{"compound": "Nd2Ta2O7Cl2", "space_group": "C2/m", "method": "DFT (r2SCAN)", "remark": "4f moments left out", "net moment [μB/atom]": 0.00}
{"compound": "NaIO3", "space_group": "Pnma", "method": "r²SCAN+rVV10", "net moment [μB/atom]": 0.00}
{"compound": "M'-YTaO4", "space_group": "P2/c", "method": "DFT (r2SCAN)", "net moment [μB/atom]": 0.00}
{"compound": "BiHg2Zr4N3", "space_group": "P-3m1", "method": "DFT (r2SCAN)", "net moment [μB/atom]": 0.00}
{"compound": "NbReO6", "space_group": "C2", "method": "r²SCAN+rVV10", "net moment [μB/atom]": 0.00}
{"compound": "KZr2S2", "space_group": "P-3m1", "method": "DFT (r2SCAN)", "remark": "the magnetic order is undecided", "net moment [μB/atom]": 0.08}
{"compound": "Hf3PbB", "space_group": "Pm-3m", "method": "r²SCAN+rVV10", "net moment [μB/atom]": 0.00}
{"compound": "Cu2Sn", "space_group": "P6_3/mmc", "method": "r²SCAN+rVV10", "net moment [μB/atom]": 0.00}
{"compound": "Er2MgNi2", "space_group": "P4/mbm", "method": "DFT (r2SCAN)", "remark": "4f moments left out", "net moment [μB/atom]": 0.00}
{"compound": "antiperovskite Sc3AlN", "method": "DFT (r2SCAN)", "net moment [μB/atom]": 0.00}
{"compound": "YZr2Mo6", "space_group": "P-3m1", "method": "DFT (PBE)", "net moment [μB/atom]": 0.00}
{"compound": "Bi2InS4Cl", "space_group": "C2/m", "method": "vdW-DF3-opt2", "net moment [μB/atom]": 0.00}
{"compound": "LaCoSi", "space_group": "P4/nmm", "method": "DFT (r2SCAN)", "net moment [μB/atom]": 0.00}
{"compound": "CsCl-type YCu", "method": "DFT (PBE)", "net moment [μB/atom]": 0.00}
{"compound": "Tl4Al2O5", "space_group": "C2", "method": "hybrid DFT (HSE06)", "net moment [μB/atom]": 0.00}
{"compound": "LaGaO3", "space_group": "Imma", "method": "DFT (r2SCAN)", "net moment [μB/atom]": 0.00}
{"compound": "TlPb2Cl2F5", "space_group": "R3m", "method": "r²SCAN+rVV10", "net moment [μB/atom]": 0.00}
{"compound": "RuP", "space_group": "Pnma", "method": "DFT (r2SCAN)", "net moment [μB/atom]": 0.00}
{"compound": "NdTe2Se", "space_group": "Cmcm", "method": "rev-vdW-DF2", "remark": "4f moments left out", "net moment [μB/atom]": 0.00}
{"compound": "InPS4", "space_group": "C2/m", "method": "r²SCAN+rVV10", "net moment [μB/atom]": 0.00}
{"compound": "ThPt2", "space_group": "I4/mmm", "method": "r²SCAN+rVV10", "net moment [μB/atom]": 0.00}
{"compound": "LaCuS2", "space_group": "P21/c", "method": "DFT (r2SCAN)", "net moment [μB/atom]": 0.00}
{"compound": "Ca2PrMg4Ge4", "space_group": "Immm", "method": "DFT (r2SCAN)", "remark": "4f moments left out", "net moment [μB/atom]": 0.00}
{"compound": "Chevrel-phase PbMo6Se8", "method": "r²SCAN+rVV10", "net moment [μB/atom]": 0.00}
{"compound": "CsIr2Pt2Ga4", "space_group": "P4/mmm", "method": "r²SCAN+rVV10", "net moment [μB/atom]": 0.00}
{"compound": "Ba2NiSi", "space_group": "P-6m2", "method": "DFT (r2SCAN)", "net moment [μB/atom]": 0.07}
{"compound": "Yb2Th8Co5Ni3", "space_group": "Pmm2", "method": "r²SCAN+rVV10", "net moment [μB/atom]": 0.00}
{"compound": "PbFCl-type CaHCl", "method": "r²SCAN+rVV10", "net moment [μB/atom]": 0.00}
{"compound": "TaOsTe4", "space_group": "Pmn21", "method": "r²SCAN+rVV10", "net moment [μB/atom]": 0.00}
{"compound": "SrNI", "space_group": "C2/m", "method": "vdW-DF-cx", "net moment [μB/atom]": 0.00}
{"compound": "CaPdPtSi2", "space_group": "I4mm", "method": "DFT (r2SCAN)", "net moment [μB/atom]": 0.00}
{"compound": "PbCuAsS3", "space_group": "Pmn2_1", "method": "r²SCAN+rVV10", "net moment [μB/atom]": 0.00}